First-principles data

orthorhombic W3Mo (space group Cmcm) by hybrid DFT (HSE06) (remark: doubtful: it includes the strain energy of another functional's geometry) -> E_form 0.00 eV/atom
orthorhombic In3AlP2As2 (space group Amm2), +1.5% axial strain along [001] at fixed cross-section by DD-r²SCANH -> calculated electronic band gap 1.36 eV